{"compound": "interstitial O near the interface of amorphous Al2O3 on amorphous InGa3Zn2O8", "system": "1.2 Å into the amorphous Al2O3 from interface 2, bonded to 1 Ga + 1 O + 1 Zn at charge +2, bonded to 2 Al + 1 Zn at charge -2", "method": "HSE06 hybrid DFT", "remark": "one site in one model; the glass itself may hold the carrier; not converged with the cell's size; its depth differs with its charge; this method missed its lab check", "transition level above valence band of amorphous InGa3Zn2O8 (+1/0) [eV]": 0.51, "transition level below conduction band of amorphous InGa3Zn2O8 (+1/0) [eV]": 2.35, "transition level above valence band of amorphous Al2O3 (+1/0) [eV]": 0.16, "transition level below conduction band of amorphous Al2O3 (+1/0) [eV]": 5.28}
{"compound": "V_O near the a-HfO2/a-InGa3Zn2O8 interface", "system": "2.5 Å from interface 1 on the amorphous InGa3Zn2O8 side", "method": "HSE06 hybrid DFT", "remark": "one site in one model; one charge is only metastable; the glass itself may hold the carrier; includes a wider rearrangement of the stack; a lower structure may be missing; this method missed its lab check", "transition level above valence band of amorphous InGa3Zn2O8 (+2/+1) [eV]": 3.24}